First-principles data

* AgSb2Te3Cl (P21/m): r²SCAN+rVV10 energy of formation -0.28 eV/atom
* InBO3 (P-62c): DFT (r2SCAN) shear modulus 54 GPa, Young's modulus 142 GPa